Calculated properties

tetragonal Re$_3$Mn$_3$In$_2$C$_2$ in P-4m2, biaxial ε$_∥$ = -3%, (001) plane by PBEsol (remark: not the ground state) → lattice parameter a 3.910 Å, c lattice constant 8.141 Å, ρ$_{calc}$ 13.04 g/cm3, mean nearest-neighbour (NN) spacing 2.134 Å, shortest Re nearest-neighbour distance 1.957 Å, distance from Re to its farthest first-shell neighbor 2.107 Å